Simulation summary

Crystal & Space group & System & Method & Remark & Result \\
\hline
HI* on Al/Ni-terminated NiAl(110) precovered with 4.3 I*/nm² & - & lateral cell area: 0.94 nm² & RPBE//rev-vdW-DF2 & the same calculation in rev-vdW-DF2 missed its lab check on clean surfaces & adsorption energy ΔE_ads (exothermic negative) 0.17 eV \\
electron-induced dipolar dissociation of gaseous InH3(CO) into H⁻ and InH2(CO)⁺ & - & - & ωB97M-V//ωB97X-D3(BJ) & not checked against measurements & 0 K thermochemical threshold energy 8.65 eV \\
Cu & Fm-3m & substitutional Ru-Ru pair on Cu sites, 3.64 Å pair in a 108-site cell, parent sites 3.57 Å apart, 4 host atoms common to both first shells & r²SCAN & - & relaxation volume change ΔV_rel on pairing -0.1 Å^3; largest displacement among the host lattice atoms 0.04 Å; q_Bader(Ru) -0.24 e; minimum Ru-Cu distance 2.55 Å; offset Δr(Ru) from the lattice site 0.03 Å \\
Sc-doped polar orthorhombic Hf0.5Zr0.5O2 (Pca2₁) with Sc on 12.5% of cation sites and charge-compensating vacancies on 3.12% of O sites & - & σ = 0, single SQS configuration, Hf14Zr14Sc4O62 & r²SCAN & not checked against measurements & Hill-averaged bulk modulus 202 GPa; polycrystalline shear modulus in the Hill approximation 88 GPa \\
reaction RhF6* + Si* → RhF5* + SiF* on the Rh(111) surface & - & - & rev-vdW-DF2 & - & transition-state Rh–F bond length for the bond being broken 1.93 Å; TS F···Si distance (bond formation) 2.71 Å; imaginary frequency of the transition state (magnitude, rigid slab) 65 1/cm; q_Bader(ads) at the TS -0.49 e; ZPE difference between transition state and initial state -0.01 eV \\
extra rhodium atom in fluorosilicate glass (SiOF) with F content of 7% & - & midgap Fermi level & r²SCAN & not checked against measurements; the glass is a bond-switching model & equilibrium charge state 1 e \\
the gas-phase dissociative electron attachment e⁻ + WCl5(SMe) → WCl5⁻ + SMe & - & - & PBE0-D3(BJ)//ωB97X-D3(BJ) & not checked against measurements & 0 K thermochemical threshold energy -1.84 eV \\
CoCp(CO)2 adsorbed on bare C54-TiSi2(001) & - & molecularly adsorbed at 0.64 per nm² & optB88-vdW & the thin slab distorts; the surface is metastable, as it has a lower form; at best metastable, as a reacted form is lower in r2SCAN+rVV10; a bond of the surface opens & shortest C(adsorbate)-Ti(surface) bond length 2.13 Å \\
clean Ir(111) & - & Cl atom (in BCl2; bonded to B) of reacted BCl3 (split into BCl2 (on Ir) and Cl (on Ir)), coverage = 0.98/nm2 & r2SCAN+rVV10 & other products may be lower & bond distance R(Cl–B) 1.75 Å; height above the topmost non-hydrogen atom of the adsorbate-free surface 3.5 Å \\
Al(C2H5)3Cl* → Al(C2H5)2Cl* + C2H5* on Al/Ir-terminated IrAl(110) & - & - & r2SCAN+rVV10//rev-vdW-DF2 & the same calculation in rev-vdW-DF2 missed its lab check; a bond is so stretched that an adsorbate may be little more than its pieces; the barrier may be far too high, as the path may not begin at the reactant's lowest pose; the path may not begin at the reactant's pose; no saddle was found on the path & forward barrier on the proposed reaction coordinate, measured from the adsorbed reactant 0.48 eV \\
gas-phase dissociative ionization e⁻ + Zr(NH2)3(NMe2) → Zr(NH2)2(NMe2) + NH2⁺ + 2 e⁻ & - & - & B2GP-PLYP-D3(BJ)//ωB97X-D3(BJ) & not checked against measurements & 0 K thermochemical threshold energy 15.32 eV \\
low-density non-crystalline InGaZnO4 (mass density 4.75 g/cm³) & - & O atom (bonded to 2 In and 1 Ga; to 3 In and 1 Ga without the defect; 2.69 Å from the defect) at an O vacancy holding two H (charge 0; as two H on metals; the missing O was bonded to 2 In and 1 Ga; nearest metals Ga at 1.9 Å, In at 2.3 Å, In at 2.3 Å, In at 3.5 Å and Zn at 4.0 Å) & r²SCAN & such values missed their lab check; a learned potential made the glass & ¹⁷O C_Q 4.29 MHz; EFG asymmetry parameter η 0.86 \\
gas-phase reaction Ru(EtCp)Et(CO)2 + NH3 → RuEt(NH2)(CO)2 + EtCpH & - & - & ωB97M-V//PBE0-D3(BJ) & not checked against measurements & molar enthalpy of reaction, Δ_rH_m, at 298 K 217.6 kJ mol⁻¹; ΔG_rxn at 298 K and 1 bar 203 kJ mol⁻¹; ΔG_rxn at 500 K and 1 bar 192 kJ mol⁻¹; ΔG_rxn at 700 K and 1 bar 181 kJ mol⁻¹ \\
structurally amorphous Rh80N20 & - & melt-quench model & LDA on PBEsol geometries & some light atoms bonded to each other; a learned potential made the glass & electronic density of states at the Fermi energy 1.2 states/(eV atom) \\
β-SiC & - & Cr on the Si site, charge state +2, free-carrier scattering neglected, defect concentration 1 × 10²⁰ cm⁻³, T = 300 K, RTA & HSE06 (partly with r2SCAN force constants) + T-matrix and Boltzmann transport & the same calculation in r2SCAN missed its lab check on dopants that give free carriers; the defect's scattering is probably a little low; may not be converged in the phonon mesh; from a small supercell, whose images affect the defect strongly & phonon frequency at 50% thermal conductivity accumulation 3.4 THz; mean free path below which phonons carry 50% of the heat 990 nm \\
an isolated pair of neutral Ru and Pt atoms & - & lowest electronic state found, relative to the separate atoms & scalar-relativistic CCSD(T) & not checked against measurements & pair potential V(r) at r = 0.4 Å 7774.1 eV; pair potential V(r) at r = 1 Å 250.1 eV \\
HF adsorbed on bare wurtzite ZnO(10-10) & - & coverage 0.75 per nm², reacted: split into F (on Zn) and H (on O), 1 F-H bond opened & r2SCAN+rVV10 & - & net Bader charge on the adsorbate's original atoms -0.17 e; vacuum level shift upon adsorption 0.05 eV \\
columnar-ordered Sc-substituted wurtzite AlN (Sc on 25% of cation sites, filled columns parallel to the c axis) & - & Al36Sc12N48 cell at zero stress, uniform ferroelectric switching through the h-BN-like structure & r2SCAN+rVV10 & - & volume per cation at the transition state 21.23 Å^3; saddle-point c/a ratio 1.266; computed bandgap (at the transition state) 1.8 eV \\
HfZrO4 (hafnium zirconium oxide) & Pc & vacancy-C pair (V_O–C_O), polar orthorhombic phase, Hf and Zr in alternate (001) planes, charge 0, on the O site with 2 Zr at 2.03 to 2.16 Å and 1 Hf at 2.13 Å and the O site with 2 Zr at 2.04 to 2.16 Å and 1 Hf at 2.13 Å, atom: O with 2 Hf at 2.09 to 2.15 Å and 1 Zr at 2.10 Å, 2.6 Å from the defect & PBEsol ΔSCF on r2SCAN geometries & such values missed their lab check & oxygen 1s core-electron binding energy minus its value at the same site in the defect-free lattice 0.23 eV; O 1s XPS chemical shift vs. the mean of all oxygen sites in the defect-free crystal 0.00 eV \\
Al0.75Sc0.25N with 16.7% cation-site In doping in the layered-hexagonal (h-BN-type) phase, layers held planar & - & σ = 0, single SQS configuration, Al28Sc12In8N48 & HSE06 on r2SCAN+rVV10 geometries & not checked against measurements & total energy relative to the wurtzite structure 177.3 meV per formula unit \\
bixbyite In2O3 & - & Fe on the In site, 6-coordinate In site, mean In–O bond length 2.18 Å, spin-only moments 3 μB (charge +2) and 4 μB (charge +1), charge +1 in a higher-lying local minimum & HISS & the host itself traps this carrier about as well; this method missed its lab check & (2+/+) charge transition level above the VBM 0.48 eV; (2+/+) charge transition level below the CBM 3.07 eV \\
near-interface N dangling bond back-bonded to three Ga atoms in Al2SiO5/GaN(0001) & - & 1.3 Å deep in GaN, interface 2, N-face (000-1) GaN/Al2SiO5 & HISS & one site in one model; the same calculation in HSE06 failed its lab check on Si and SiC & 0/-1 CTL relative to the GaN VBM 1.78 eV \\
gas-phase dissociative electron attachment e⁻ + Mo(EtCp) → Mo⁻ + EtCp & - & - & r2SCAN-D4//ωB97X-D3(BJ) & not checked against measurements & 0 K thermochemical threshold energy 1.67 eV \\
α-quartz SiO2 & P3221 & P on the Si site, spin state with total moment 1 μB for defect charge 0 and 0 μB for defect charge -1, metastable form of the defect at charge 0 & r²SCAN & one charge is never the lowest (negative U) & mass-weighted structural difference ΔQ = (Σ mi ΔR_i²)^½ between charge states 0 and -1 7.94 amu^½ Å; largest atom displacement on changing charge state, 0/-1 1.24 Å \\